Simulation summary

Formula  System  Theory  Shortest Bi–S interatomic distance [Å]
one Bi atom on free-standing monolayer 1H-WS2 with a vacancy of one W and three of its S neighbours (cut from the upper face)  where it lands from above  r2SCAN+rVV10  2.74